Task: estimate the PBEsol result for W substituting for Si at the Σ11 (113)[1-10] symmetric tilt grain boundary in fluorite CoSi2 (1.07 solute atoms per nm²) (remark: not checked against measurements).
Answer: segregation energy from the same sort of site in bulk CoSi2 (negative if bound) (most stable site) -0.24 eV